DFT results

Formula & Symmetry & Theory & Atomic volume [Å³/atom] \\
\hline
CHf$_4$O & No. 109 & r²SCAN & 15.7 \\